Simulation summary

r2SCAN+rVV10 gives an unsupported 5-cation-layer (010) slab cleaved from ferroelectric o-ZrO2 (Pca21) (polar c axis, bare surfaces) (remark: not checked against measurements; it may have no barrier to the lower form; only metastable; the k-mesh can miss a band edge) a depth of the valence band maximum below the higher of the two surface vacuum levels of 7.28 eV, an ionization energy of the surface with the lower vacuum level of 7.22 eV, an electron affinity of the surface with the higher vacuum level of 3.59 eV, an EEA on the low-vacuum-level side of the slab of 3.53 eV and a calculated energy band gap (counting any surface states) of 3.69 eV.
HSE06 on r2SCAN+rVV10 geometries gives an m-HfO2 (010) slab in vacuum (P21/c, 6 cation layers) (relaxed in-plane lattice parameters, as-cut surface areas, clean surfaces) (remark: not checked against measurements; the k-mesh can miss a band edge) a mean ionization potential (IP) of the top and bottom surfaces of 9.18 eV, a mean electron affinity of the two faces of 3.62 eV and a calculated energy band gap (counting any surface states) of 5.57 eV.